DFT results

HSE06 predicts that CdAs2O6 in P-31m has a computed direct band gap of 4.76 eV, a computed energy gap including spin-orbit interaction of 4.31 eV, a mass per unit volume of 5.97 g/cc and a ΔE vs. competing phases of -59 meV atom⁻¹.
HSE06 gives O₆RuSr₄ in R3̄c a computed direct band gap of 1.94 eV and a computed energy gap including spin-orbit interaction of 1.86 eV.
HSE06 gives K₂MoO₄ in C2/m a computed direct band gap of 6.02 eV and a computed energy gap including spin-orbit interaction of 5.88 eV.
HSE06 gives inverse spinel CuGa₂O₄ in P4₁22 a computed direct band gap of 3.50 eV, a mass per unit volume of 6.19 g/cc and a ΔE vs. competing phases of 17 meV atom⁻¹. Experimentally, CuGa2O4 (spinel, Fd-3m) has a density of 6.17 g/cm³ (X-ray density).